Simulation summary

DFT-PBEsol gives Na₂Al₂STeSe₂ [C2, monoclinic] a mean electron effective mass of 0.22 electron masses.